r²SCAN predicts that K$_2$VSeO$_5$F [P2$_1$/c] has a net magnetic moment of 0.00 μB/atom. r²SCAN gives AlF$_3$ [Pnma] a net magnetic moment of 0.00 μB/atom. r²SCAN gives RaGeO3 [R-3m] a net magnetic moment of 0.00 μB/atom. r2SCAN+U predicts that Ni$_2$AlTaO$_6$ [R3] has a net magnetic moment of 0.00 μB/atom. r²SCAN gives Mg$_2$AlGe$_2$P$_5$ [P2$_1$] a net magnetic moment of 0.00 μB/atom. HSE06 gives SrMnO3 [C2221] a net magnetic moment of 0.00 μB/atom. r²SCAN predicts that BaCaSi4O10 [P4/ncc] has a net magnetic moment of 0.00 μB/atom. r²SCAN gives Sr8CuNiFe2Ge4O24 [P4mm] (remark: the magnetic order is undecided) a net magnetic moment of 0.00 μB/atom. r²SCAN gives CsPr$_5$Ru$_9$Ir$_3$Si$_{10}$Bi$_2$ [Pmm2] (remark: 4f moments left out) a net magnetic moment of 0.00 μB/atom. r²SCAN gives Na2HfNbSi2O8(PO4) [Cc] a net magnetic moment of 0.00 μB/atom. r²SCAN predicts that ReIrSi$_2$ [Fm-3m] has a net magnetic moment of 0.00 μB/atom. r²SCAN gives Ni$_3$Ta$_7$O$_{19}$ [P6$_3$/m] (remark: the magnetic order is undecided) a net magnetic moment of 0.10 μB/atom. r2SCAN+rVV10 predicts that Sc$_{16}$Sb$_{15}$Te [Im-3m] has a net magnetic moment of 0.00 μB/atom. r2SCAN+U gives FeAl(AsO$_4$)$_2$ [C2/m] a net magnetic moment of 0.00 μB/atom. r2SCAN+rVV10 predicts that B$_2$AsP [P-4m2] has a net magnetic moment of 0.00 μB/atom. r²SCAN predicts that FeNiP6 [Pn-3] has a net magnetic moment of 0.00 μB/atom.